Computed values

We ran r2SCAN meta-GGA on amorphous W<sub>4</sub>N with one added Pd atom (geometry-optimized from the largest cavities, site average) (remark: a learned potential made the glass) and found that its Bader charge of Pd at rest is -0.76 e, its volume of the Bader basin of Pd at its resting site is 16.2 Å3, its Pd magnetic moment at the energy minimum is 0 Bohr magnetons and its equilibrium distance between Pd and the closest atom is 2.42 Å. We ran RPBE//rev-vdW-DF2 on the reaction Si3H8* → SiH3SiHSiH3* + H* on Si-terminated C54-TiSi2(111) precovered with 3.9 (Cp) per nm² (lateral cell area: 1.82 nm²) (remark: it may split as it lands; the layer has a lower arrangement that the search missed; the surface itself rearranges; the layer rearranges into a higher form than its reference, and a lower one may exist; the barrier may be too low, as DFT didn't follow the whole path; the reactant is unbound in this method, so this means little) and found that its E<sub>TS</sub> − E<sub>IS</sub>, with the adsorbed reactant as initial state is 2.62 eV. We ran transition-state theory with Eckart tunneling on CCSD(T)//ωB97X-D3(BJ) on the vapor-phase ligand metathesis of SiHCl<sub>3</sub> with BBr<sub>3</sub> giving SiBrCl<sub>3</sub> and BHBr<sub>2</sub> (remark: not checked against measurements; its basis overbinds saddles with such heavy atoms, so the barrier is probably too low) and found that its log10(k<sub>∞</sub>/cm³ molecule⁻¹ s⁻¹) at 100 °C is -30.8, its log10(k<sub>∞</sub>/cm³ molecule⁻¹ s⁻¹) at 200 °C is -27.5, its log10(k<sub>∞</sub>/cm³ molecule⁻¹ s⁻¹) at 300 °C is -25.3 and its log10(k<sub>∞</sub>/cm³ molecule⁻¹ s⁻¹) at 400 °C is -23.8. When the reaction Si2H6* → SiH3SiH2* + H* on Co/Si-terminated CoSi(100) precovered with 3.4 CO per nm² (1.17 nm² cell) is calculated with rev-vdW-DF2 (remark: this method missed its lab check on clean surfaces' barriers; it may split as it lands; no saddle was found on the path; the top lies below the separated reactants or products), the maximum energy along the proposed reaction path, relative to the adsorbed reactant is -0.03 eV. When a Ni<sub>Ti</sub> center in rutile TiO<sub>2</sub> (P4<sub>2</sub>/mnm) (charge +1, spin 1/2, about C1 symmetry, nucleus: Ti with 6 O at 1.82 to 2.24 Å, 2.24 Å from the atom with the most spin) is calculated with DD-PBE0 on HSE06 geometries (remark: not checked against measurements; this charge is never the stable one; the ground state is unsure), the e²qQ/h of ⁴⁷Ti is 21.4 MHz. We ran DFT (PBEsol) on the band of the rock of CH3 bonded to C (mixed with the C-C stretch of CH3 bonded to C; the lower in wavenumber of 2 such; one mode per cell) at the reacting site before the step O-SiH2(NEt2)* + H2O → O-SiH2(OH)* + HNEt2 (earlier: SiH2(NEt2)2 binds at O-H and loses NEt2 as HNEt2) on amorphous InGaZnO<sub>4</sub> surface carrying 6.9 × 10¹⁴ OH/cm² (A<sub>cell</sub> = 1.2 nm²) (remark: such values missed their lab check in r2SCAN+rVV10; one small patch, and a learned potential made the glass) and found that its harmonic frequency is 1063 cm^-1. We ran HSE06 hybrid DFT on O interstitial defect in the vicinity of the orthorhombic Hf<sub>0.5</sub>Zr<sub>0.5</sub>O<sub>2</sub>(100)/a-SiO<sub>2</sub> interface (0.2 Å into the orthorhombic Hf0.5Zr0.5O2 from interface 1, bonded to 1 Hf + 2 Zr at charge +1, bonded to 1 Hf + 2 Zr at charge -2) (remark: one site in one model; the defect moves or rebonds away from this site; this method missed its lab check) and found that its a<sub>iso</sub> (17O, atom with the most spin, q = -1) is -44.3 MHz. We ran one-shot HSE06 on r²SCAN+rVV10 orbitals and geometries on a free-standing (0001) film of 7 cation layers cut from wurtzite (P63mc) ZnO (2×2 cell, with 2 × (OH⁻ added on the positive face and H⁺ added on the negative face), doped with 1 Ca for Zn per 36 Å² cell, dopants in the outermost cation layer at the polarization's negative face) (remark: the same calculation in r2SCAN+rVV10 missed its lab check) and found that its segregation energy per Ca atom from the film center, negative if favored is -0.135 eV per Ca. We ran ωB97M-V//r²SCAN+rVV10 on O<sub>3</sub> on the clean SrO-terminated tetragonal SrTiO<sub>3</sub>(001) surface (coverage 0.83 per nm², reacted: split into O (on O and Sr) and O2 (on Sr), 1 O-O bond opened) (remark: the real surface's reconstruction is left out; other products may be lower) and found that its reactive adsorption energy from the gas (negative if exothermic) is -1.74 eV. When Y,W-codoped polar orthorhombic Hf<sub>0.5</sub>Zr<sub>0.5</sub>O<sub>2</sub> (Pca2₁) with 6.25% Y and 3.12% W on the cation sites (relaxed lattice parameters and positions (zero stress), one Zr<sub>15</sub>Hf<sub>14</sub>Y<sub>2</sub>WO<sub>64</sub> SQS, no configurational averaging) is calculated with r²SCAN+rVV10, the volume per cation is 33.76 Å3 and the mean polar off-site displacement of the anion sublattice from fluorite is 0.284 Å. We ran RPBE//rev-vdW-DF2 on the reaction CH3CH2OH* → CH3CHOH* + H* on Rh(111) precovered with 1.9 (MeCp) per nm² (1.57 nm² cell) (remark: not checked against measurements) and found that its Δ<sub>r</sub>E for separately adsorbed species is 0.28 eV. When a K<sub>Y</sub> center in monoclinic yttrium aluminum nitride (YAl<sub>3</sub>N<sub>4</sub>) (Cm) (chemically ordered alloy) is calculated with r2SCAN meta-GGA (remark: this charge state isn't settled), the shortest K–N separation, defect charge +4 is 2.56 Å, the off-center distance of the K dopant, charge state +4 is 1.79 Å, the shortest K–N separation, defect charge +3 is 2.47 Å, the off-center distance of the K dopant, charge state +3 is 0.44 Å, the shortest K–N separation, defect charge +1 is 2.30 Å and the off-center distance of the K dopant, charge state +1 is 0.31 Å. When an I<sub>i</sub> center in hexagonal tantalum nitride (TaN) (P-62m) (most stable site, I takes a site of N and pushes that atom out, I next to 5 Ta and 5 N, host Ta/N displaced off the lattice sites) is calculated with r2SCAN meta-GGA, the I LVM energy (lowest of 3 modes, fixed host) is 24 meV, the ħω_2 of I in the frozen host (ω<sub>1</sub> ≤ ω<sub>2</sub> ≤ ω<sub>3</sub>) is 29 meV and the vibrational quantum hν of I in a rigid host (stiffest of three modes) is 36 meV. We ran r²SCAN+rVV10 on a bilayer of WSiGeN4 (N-Ge-N-W-N-Si-N from the bottom) on WSiGeN4 (N-Si-N-W-N-Ge-N from the bottom) sliding from AbBcBbA BcCaCcB to AbBcBbA CaAbAaC stacking (sites lettered from the bottom, anions in capitals) (remark: not checked against measurements) and found that its sliding energy barrier per unit area is 2.063 meV/Å², its interlayer shear strength is 617 MPa, its monolayer (1L) 2D stiffness C11 is 547.1 N/m and its monolayer (1L) 2D stiffness C12 is 160.5 N/m. When the reaction Ni(tmeda)Cl2* + AlH3* → Ni(tmeda)Cl* + AlH3Cl* on Al-terminated NiAl(100) (tmeda: tetramethylethylenediamine) is calculated with r²SCAN+rVV10//rev-vdW-DF2 (remark: this method puts whole depositions too far uphill), the Δ<sub>r</sub>E for separately adsorbed species is -0.13 eV. We ran r2SCAN meta-GGA on the 14 non-hydroxyl O atoms (those within 4 Å of the defect) at interstitial H (charge +1; as a hydroxyl; nearest metals Zn at 2.4 Å, Zn at 2.5 Å, Ga at 2.6 Å, Zn at 2.7 Å and Ga at 3.0 Å) in amorphous gallium zinc oxide with an atomic Ga:Zn ratio of 2:1 (remark: not checked against measurements; a learned potential made the glass; includes a lasting rearrangement of the glass; without the cell's charged background, about 0.2 eV higher per unit of positive charge) and found that its mean initial-state O 1s core-level shift (CLS) in binding energy vs. the same atoms without the defect is -0.01 eV. We ran harmonic transition-state theory on rev-vdW-DF2 on the reaction MoO2Cl2* → MoOCl2* + O* on Si-terminated tetragonal MoSi2(112) precovered with 6.5 CH3 per nm² (1.24 nm² cell) (remark: this method missed its lab check on clean surfaces' barriers; the layer has a lower arrangement that the search missed; the surface itself rearranges; the layer rearranges into a higher form than its reference, and a lower one may exist; may include a further rebuilding of the surface; may be too fast, as any rise to the separated fragments isn't counted) and found that its common logarithm of the reaction probability per surface collision from the gas phase at 300 °C, layer blocking not included is 0.0. We ran HSE06 on r²SCAN geometries on one excess Be atom in organosilicate low-k dielectric (SiCOH) with 1/4 of bridges as CH<sub>2</sub> (defect charge +2, E<sub>F</sub> at mid-gap, mean over cells (lowest-energy site in each)) (remark: not checked against measurements; the glass is a bond-switching model) and found that its solution energy relative to an isolated Be atom is -1.91 eV. When the band of the bend of CH bonded to two C and Si (mixed with the bend of CH bonded to two C; C-C stretch of CH bonded to two C; the 3rd highest in wavenumber of 3 such; one mode per cell) at the reacting site after the step Si-H* + CoCp2 → Si-C5H5* + CoH(C5H5) on H-passivated Si(100)-2×1 surface made up of H–Si–Si–H dimers (A<sub>cell</sub> = 1.2 nm²) is calculated with DFT (PBEsol) (remark: the product may have lower forms), the harmonic frequency is 909 cm^-1. We ran r²SCAN+rVV10 on a free-standing (112) film of 8 cation layers cut from tetragonal (P42/nmc) Hf0.5Zr0.5O2 (indexed on a 3.6 × 3.6 × 5.2 Å cell, Hf and Zr in alternate planes, at -1.5% biaxial strain, bare) (remark: not checked against measurements) and found that its surface stress f along the 4.99 Å cell axis (f > 0 for tension) is -0.95 N/m and its absolute value of the shear surface stress τ<sub>xy</sub> with x parallel to the 4.99 Å lattice vector is 0.02 N/m. We ran r2SCAN meta-GGA on bcc Ta Σ5 (310)[001] symmetrical tilt grain boundary with Si impurity (one solute per 1.04 nm² of boundary area) (remark: not checked against measurements; the host has moments that may be an artifact; the cut leaves faces that lie above the crystal's plain ones) and found that its ΔE<sub>seg</sub>,FS from substitutional bulk Ta, minimum-energy site on either fracture surface, negative if bound is -1.91 eV. When a Cl atom (bonded to Al of the surface) of the adsorbed product of the step BCl3 → BCl2* + Cl* on clean α-Al<sub>2</sub>O<sub>3</sub>(0001) (adsorption density 0.73 nm⁻²) is calculated with HSE06 ΔSCF on r²SCAN+rVV10 geometries (remark: its lab check passed, but had no case like this; the product may have lower forms), the E<sub>B</sub>(Cl 2p3/2) (adsorbate-free surface E<sub>vac</sub> = 0, calibrated to one experimental line) is 203.18 eV. When F<sub>N</sub>-In<sub>Ga</sub> in gallium nitride (GaN) (charge +1, spin 1/2, about Cs symmetry, nucleus: N with 3 Ga at 1.92 to 1.93 Å and 1 In at 2.12 Å, 2.12 Å from the atom with the most spin, mean of 2 alike) is calculated with DD-PBE0 on HSE06 geometries (remark: this charge is never the stable one), the ¹⁴N Fermi contact hyperfine constant is 17.7 MHz, the ¹⁴N anisotropic hyperfine constant b (A∥ = a + 2b) is 2.98 MHz, the ¹⁴N nuclear quadrupole coupling constant is -0.24 MHz and the local spin population from Voronoi analysis is 0.060 electrons. When the conversion of adsorbed CpIr(cod) into adsorbed (cod)Ir(cyclo[CCHCHCHCH]) plus adsorbed H on iridium (100) (cod: 1,5-cyclooctadiene) is calculated with harmonic transition-state theory on RPBE//rev-vdW-DF2 (remark: an adsorbate's ring lies on the surface, and has nearly left its metal), the log₁₀(k_−1/s⁻¹), reverse step, per site with θ = 1 for each reacting adsorbate, T = 300 °C is -14.1. When the etch step (*GeH)(*Si)2Si(OH) + HBr(g) → (*GeH)(*Si)2SiBr + H2O(g) (HBr replacing OH) on Si0.5Ge0.5(100), with OH on each dimer's Si and H on its Ge, on alternate sides of the row (at the Si that starts bonded to O at 1.66, Si at 2.35, Si at 2.36 and Ge at 2.47 Å, whose 1.66 Å bond breaks, 1.22 nm² cell) is calculated with transition-state theory on HSE06-D3(BJ)//r²SCAN+rVV10 (remark: r2SCAN+rVV10 missed its lab check on barriers; one random arrangement of the alloy), the log10(r/s⁻¹) for barrier crossing per vacant site from the gas at 1 Torr and 25 °C is -2.4, the log10(r/s⁻¹) for barrier crossing per vacant site from the gas at 1 Torr and 250 °C is -0.4, the log10(r/s⁻¹) for barrier crossing per vacant site from the gas at 1 Torr and 600 °C is 0.8, the log base 10 of the per-second reaction rate constant of the adsorbed species at 25 °C is 0.4, the log base 10 of the per-second reaction rate constant of the adsorbed species at 250 °C is 5.6 and the log base 10 of the per-second reaction rate constant of the adsorbed species at 600 °C is 8.4. When a Ga atom (bonded to 5 O; 3.40 Å from the defect) at an O vacancy (charge 0; the missing O was bonded to 1 Ga and 2 Zn; nearest metals Ga at 1.5 Å, Zn at 1.8 Å, Zn at 2.1 Å, Ga at 2.8 Å and Ga at 3.3 Å) in amorphous gallium zinc oxide with an atomic Ga:Zn ratio of 1:1 is calculated with LAK on r²SCAN geometries (remark: such values missed their lab check; a learned potential made the glass), the ⁷¹Ga quadrupole coupling constant (C_Q) is -11.9 MHz. When an O atom (neighbours Zn at 1.96 Å (which has 4 O), In at 2.17 Å (6 O), In at 2.20 Å (6 O), In at 2.22 Å (6 O)) in a-InGaZnO (In:Ga:Zn = 2:1:3) (melt-quench model no. 1, without defects, 1 eV smearing, energy calibration from the experimental ZnO peak position) is calculated with LAK with a full core hole on r²SCAN geometries (remark: not checked against measurements; a learned potential made the glass), the cross section at the 1st of 3 maxima in the O K-edge NEXAFS spectrum is 1.17 Mb, the O K-edge XAS peak cross-section (peak 2 of 3) is 0.83 Mb and the photoabsorption cross-section σ at the 3rd of 3 O K-edge peaks is 0.39 Mb. When an O atom (bonded to Mo; accepting an H bond from N; one of 2 alike) of intact adsorbed MoO2Cl2 on AlN(10-10), with one NH2 on each top Al and one H on each top N (coverage 1.08 per nm²) is calculated with r²SCAN ΔSCF on r²SCAN+rVV10 geometries (remark: not checked against measurements), the initial-state contribution to the O 1s core-level shift relative to O bonded to Mo in gas-phase MoO<sub>2</sub>Cl<sub>2</sub> is -2.26 eV. When an In atom (bonded to 5 O; to 6 O without the defect; 2.37 Å from the defect) at an O vacancy (charge +2; the missing O was bonded to 4 In; nearest metals In at 2.4 Å, In at 2.4 Å, In at 2.7 Å, In at 2.9 Å and Zn at 3.6 Å) in amorphous In-Zn oxide (In:Zn = 2:1) is calculated with r2SCAN meta-GGA (remark: not checked against measurements; a learned potential made the glass; without the cell's charged background, about 0.2 eV higher per unit of positive charge; with the core hole its sign may differ), the initial-state ΔBE(In 1s) vs. the In mean in the defect-free film is 0.33 eV and the initial-state In 1s core-level shift (CLS) from the same atom's binding energy in the pristine structure is 0.30 eV. When monoclinic (P21/c) ZrO2 with Ca on 6.25% of the cation sites and Nb on 12.5% of the cation sites (stress-free, one quasi-random Zr26Nb4Ca2O64 cell) is calculated with r²SCAN+rVV10, the mass density is 5.726 g/cm3 and the effective polar optical phonon frequency is 340 cm^-1. When a vacancy of In next to a vacancy of O in bixbyite In2O3 (Ia-3) (on the In site with 6 O neighbours at a mean 2.19 Å, net spin 1 μB at charge +2 and 0 μB at charge +1) is calculated with HSE06 + one-dimensional multiphonon theory (remark: one charge is never the lowest (negative U); a lower electronic state was found; other routes probably dominate; such values missed their lab check badly, and real capture can be far faster), the direct multiphonon electron capture cross-section at 300 K, charge state +2 is 1.5e-17 cm², the direct multiphonon electron capture cross-section at 150 K, charge state +2 is 1.9e-17 cm², the direct multiphonon electron capture cross-section at 450 K, charge state +2 is 1.2e-17 cm², the electron capture coefficient C<sub>n</sub> at 300 K by direct multiphonon capture, initial charge state +2 is 3.7e-10 cm³/s and the E<sub>a</sub> of the electron capture cross section around 300 K, defect initially in charge state +2 is -0.01 eV. When a gain peak (mostly the O-H stretch of weakly hydrogen-bonded OH bonded to Si) in the infrared difference spectrum (after less before, reacting groups only, field normal to the surface, 20 cm-1 line width) of the step O-H* + (O)2Hf(C5H5)(NMe2)* → (O)3Hf(C5H5)* + HNMe2 (earlier: HfCp(NMe2)3 binds at O-H and loses NMe2 as HNMe2, then the grafted group loses NMe2 as HNMe2 to another O-H) on amorphous SiO<sub>2</sub> surface carrying 4.1 × 10¹⁴ OH/cm² (A<sub>cell</sub> = 1.5 nm²) is calculated with r²SCAN+rVV10 (remark: not checked against measurements; one small patch, and a learned potential made the glass; the product may have lower forms), the per-cell gain in infrared absorption intensity, given as that of one equally tall line is 5.9 km/mol.